First-principles data

Crystal & Space group & Case & Method & Result & experimental value \\
\hline
Li4Ta3Mo4Re3N16 & Amm2 & - & DFT (PBEsol) & density ρ 9.83 g/cc; energy above the lowest-energy combination of other phases -45 meV atom⁻¹ & - \\
RhAsSe & P2$_{1}$3 & - & r²SCAN+rVV10 & density ρ 8.09 g/cc; energy above the lowest-energy combination of other phases 10 meV atom⁻¹; cohesive energy E$_{c}$ 4.53 eV/atom & RhAsSe (pyrite-type derivative): density = 8.16 g/cm³ (298 K, X-ray density) \\
LiBSe$_{2}$ & P$\bar{4}$m2 & - & r²SCAN+rVV10 & density ρ 4.17 g/cc; energy above the lowest-energy combination of other phases 134 meV atom⁻¹; cohesive energy E$_{c}$ 3.87 eV/atom & - \\
TiHf$_{5}$O$_{12}$ & P1 & - & r2SCAN meta-GGA & density ρ 8.44 g/cc; energy above the lowest-energy combination of other phases 136 meV atom⁻¹; cohesive energy E$_{c}$ 7.54 eV/atom & - \\
CdSiI$_{2}$F$_{4}$ & I$\bar{4}$ & - & r2SCAN meta-GGA & density ρ 3.43 g/cc; energy above the lowest-energy combination of other phases 18 meV atom⁻¹; cohesive energy E$_{c}$ 3.81 eV/atom & - \\
Pt$_{63}$Ba & Fm$\bar{3}$m & - & r2SCAN meta-GGA & density ρ 20.76 g/cc; energy above the lowest-energy combination of other phases 79 meV atom⁻¹; cohesive energy E$_{c}$ 5.60 eV/atom; density of states at the Fermi energy 1.65 per eV per atom & - \\
Al3VO6 & C2/c & - & r²SCAN+U & density ρ 3.84 g/cc; energy above the lowest-energy combination of other phases 34 meV atom⁻¹ & - \\
ScHf2In2N2 & P-3m1 & no spin & r2SCAN meta-GGA & density ρ 9.46 g/cc; cohesive energy E$_{c}$ 5.73 eV/atom; density of states at the Fermi energy 0.28 per eV per atom & - \\
Ta$_{3}$TiHg$_{3}$TlO$_{14}$ & R$\bar{3}$m & - & r²SCAN+rVV10 & density ρ 9.66 g/cc; energy above the lowest-energy combination of other phases 29 meV atom⁻¹; cohesive energy E$_{c}$ 5.56 eV/atom & - \\
Mn$_{15}$BaS$_{16}$ & R$\bar{3}$m & - & HSE06 hybrid DFT & density ρ 4.13 g/cc; energy above the lowest-energy combination of other phases 96 meV atom⁻¹ & - \\
AgIn2PN4 & Pmn21 & - & r2SCAN meta-GGA & density ρ 6.66 g/cc; energy above the lowest-energy combination of other phases 70 meV atom⁻¹; cohesive energy E$_{c}$ 3.95 eV/atom & - \\
PdSeS & P2$_{1}$2$_{1}$2$_{1}$ & - & r²SCAN+rVV10 & density ρ 5.86 g/cc; energy above the lowest-energy combination of other phases 14 meV atom⁻¹; cohesive energy E$_{c}$ 3.73 eV/atom & - \\
SnPt$_{5}$Hf & P4/mmm & - & DFT-LDA & density ρ 17.91 g/cc; energy above the lowest-energy combination of other phases 30 meV atom⁻¹; density of states at the Fermi energy 0.08 per eV per atom & - \\
CuThGeN & P4/nmm & - & r2SCAN meta-GGA & density ρ 8.98 g/cc; energy above the lowest-energy combination of other phases -19 meV atom⁻¹; cohesive energy E$_{c}$ 5.63 eV/atom; density of states at the Fermi energy 0.29 per eV per atom & - \\
Ir$_{2}$Rh$_{2}$Si$_{3}$Sb & P2$_{1}$/c & - & r2SCAN meta-GGA & density ρ 10.94 g/cc; energy above the lowest-energy combination of other phases 13 meV atom⁻¹; cohesive energy E$_{c}$ 5.93 eV/atom; density of states at the Fermi energy 0.18 per eV per atom & - \\
M-TaDyO$_{4}$ & - & - & r2SCAN meta-GGA & density ρ 9.23 g/cc; energy above the lowest-energy combination of other phases -67 meV atom⁻¹ & - \\
Au$_{5}$CuAs & P4/mmm & - & DFT (PBEsol) & density ρ 15.30 g/cc; density of states at the Fermi energy 0.36 per eV per atom & - \\
TiGe$_{2}$O$_{6}$ & C2/c & - & DFT (PBEsol) & density ρ 4.13 g/cc; energy above the lowest-energy combination of other phases 68 meV atom⁻¹ & - \\
CuMg4V3O12 & I-42d & - & r2SCAN meta-GGA & density ρ 3.80 g/cc; energy above the lowest-energy combination of other phases 33 meV atom⁻¹; cohesive energy E$_{c}$ 5.55 eV/atom & - \\
Ta$_{7}$ThLa$_{7}$SiO$_{32}$ & P1 & - & DFT (PBEsol) & density ρ 7.93 g/cc; energy above the lowest-energy combination of other phases 31 meV atom⁻¹ & - \\
Bi$_{2}$ScEr & P$\bar{3}$m1 & - & r²SCAN+rVV10 & density ρ 9.01 g/cc; energy above the lowest-energy combination of other phases 30 meV atom⁻¹; density of states at the Fermi energy 0.17 per eV per atom & - \\
SmRu$_2$Si$_2$ & I4/mmm, #139 & - & r2SCAN meta-GGA & density ρ 8.01 g/cc; energy above the lowest-energy combination of other phases -174 meV atom⁻¹; density of states at the Fermi energy 0.42 per eV per atom & - \\
1T-RhTe$_{2}$ & - & - & r²SCAN+rVV10 & density ρ 8.26 g/cc; energy above the lowest-energy combination of other phases 38 meV atom⁻¹; cohesive energy E$_{c}$ 4.05 eV/atom; density of states at the Fermi energy 0.53 per eV per atom & density = 8.26 g/cm³ (X-ray density) \\
NiN$_{2}$O$_{6}$ & I4$_{1}$/a & - & r²SCAN+U & density ρ 2.45 g/cc; energy above the lowest-energy combination of other phases 46 meV atom⁻¹ & - \\